## Cu2GaFeTe4 in I-4
DFT-LDA results
density of electronic states g(E) within roughly 0.2 eV on either side of the Fermi level: 0.683 states/eV per atom
spin polarization ratio near the Fermi energy: -21.96 %
highest spin moment of any atom: 2.676 μ_B

## ordered Cs1.5Rb0.5Te in P-4m2
WC results
electron band mass: 0.34 mₑ

## CdPtSn2O6 in Cmmm, -0.75% uniaxial strain along [001]
r2SCAN+SOC results
density of electronic states g(E) within roughly 0.2 eV on either side of the Fermi level: 0.066 states/eV per atom

## V3C4 in Immm, lattice parameters set to V3B4 values
PET-OMAD-S (machine-learned potential) results
remark: without LO-TO splitting
highest phonon wavenumber at q = 0 (without LO–TO splitting): 986 cm-1

## Sn2S3 in C2/m
r2SCAN+rVV10 results
mean bond length at the S site for 3-fold coordination: 2.578 angstrom

## MgBe3Se4 in P63mc
r2SCAN meta-GGA results
heat of formation: -1.02 eV atom⁻¹

## K2SnH6 in P-3m1
r2SCAN+SOC results
heat of formation: -0.06 eV atom⁻¹

## ScPtP in P-6m2
r2SCAN meta-GGA results
mass density: 8.849 g/cm3
mean nearest-neighbour distance: 2.530 angstrom
lattice parameter a: 4.020 angstrom
unit-cell edge length c: 3.634 angstrom
mean distance d_avg of the 12 nearest atoms from the Sc site: 2.948 angstrom

## Cs5H4F in R-3m
GGA-PBEsol results
compression modulus: 12 GPa

## FeRhSi2 in P4/mmm
HSE06 hybrid DFT results
elastic modulus C13: 158.2 GPa
elastic modulus C33: 301.4 GPa
elastic modulus C44: 30.46 GPa
highest spin moment of any atom: 1.829 μ_B
Poisson's ratio (Hill): 0.407
longitudinal sound velocity vl (polycrystalline): 5.865 km/s

## ordered CoPSe0.25S0.75 in R3
HLE16 results
reciprocal of the direction-averaged inverse hole effective mass: 0.428 mₑ

## zinc-blende BP in F-43m
r2SCAN meta-GGA results
mean κ_lat (T = 300 K): 471.4 W m⁻¹ K⁻¹
average lattice thermal conductivity of the isotopically pure crystal at 300 K: 524.4 W m⁻¹ K⁻¹
measured: thermal conductivity 490 W/(m K)

## ZrSn2S6 in C2/m
rVV10 results
heat of formation: -0.86 eV atom⁻¹

## Sr2AuP in R-3m
GGA-PBEsol results
softest optical mode frequency at q = 0 (negative if unstable): 66.54 cm-1

## SrMgSb in I4/mmm, under 4 GPa
r2SCAN meta-GGA results
V/N: 27.4 Å3/atom

## LaNiBi in P63/mmc, lattice parameters set to LaNiSb values
GGA-PBEsol results
density of electronic states g(E) within roughly 0.2 eV on either side of the Fermi level: 0.537 states/eV per atom
highest spin moment of any atom: 0.000 μ_B

## Na2LiVS2Se2 in P2
r2SCAN meta-GGA results
remark: doubtful
reciprocal of the direction-averaged inverse hole effective mass: 3.048 mₑ

## ordered HfTa0.5Nb0.5C2 in Cmmm
r2SCAN meta-GGA results
V/N: 11.8 Å3/atom

## ordered Rb0.5Na0.5TlBr0.5Cl1.5 in Pm
HSE06 hybrid DFT results
theoretical band gap Eg: 4.19 eV

## K2NiF4-type Rb2MgF4 in I4/mmm
GGA-PBEsol results
heat of formation: -3.12 eV atom⁻¹

## NbNi4Ga in C2/m, biaxial ε∥ = +1%, (010) plane
SevenNet-0 (machine-learned potential) results
remark: without LO-TO splitting
highest phonon wavenumber at q = 0 (without LO–TO splitting): 245 cm-1

## Nb2SO3 in Pm
TM results
density of electronic states g(E) within roughly 0.4 eV on either side of the Fermi level: 0.464 states/eV per atom

## BaNiPF in P4/nmm, biaxial ε∥ = +0.8%, (001) plane
GGA-PBEsol results
V/N: 18.3 Å3/atom

## Ag2Bi2SeSF4 in Amm2
r2SCAN meta-GGA results
heat of formation: -1.43 eV atom⁻¹